Computed values

Au₃Cu₂ (space group I4/mmm) was studied in DFT-r2SCAN, where its D(E) averaged from about 0.2 eV below to about 0.2 eV above EF equals 0.287 states/eV per atom. Hf substituting for Zr in Zr2RhPt3Si4 (space group P-4m2) (1 in 8) was studied in DFT-r2SCAN, where its cell parameter a equals 3.860 Å, its lattice parameter c equals 10.66 Å, its average of the 12 shortest interatomic distances from the doping site equals 2.998 Å and its relative variation of the volume per atom equals -0.132 %. Zr₂N₂O(101) surface (space group I4/mmm) (film thickness 11.3 Å) was studied in DFT (LDA), where its valence band maximum below the vacuum level equals 5.31 eV. A neutral Pb vacancy (site 1 of 2) in Pb2TiSnO6 (space group R3) (30-atom cell) was studied in revPBE0, where its calculated largest energy gap near the Fermi level equals 3.728 eV and its calculated E_LUMO − E_HOMO equals 3.728 eV. A vanadium substitutional on Y (site 1 of 2) in cubic Y₂O₃ (space group Ia3̄) (site fraction 1/16) was studied in DFT-r2SCAN, where its total spin moment ms of the cell equals 2 μB and its highest spin moment of any atom equals 1.712 μB. Cs₄Ca₄AsPSb₂ (space group I4mm) was studied in r2SCAN0, where its mixing energy relative to Cs₂Ca₂AsSb and Cs₂Ca₂PSb in the P4mm structure equals -0.179 meV per atom. Mn_{Li} in lithium niobite (LiNbO₂) (25% Mn doping) was studied in DFT-PBEsol, where its total spin moment ms of the cell equals 3.901 μB and its highest spin moment of any atom equals 3.279 μB. In_{Al} in MoCuAl₄ (space group I4/mmm) (site fraction 1/16) was studied in DFT-r2SCAN, where its substitution energy equals 0.49 eV.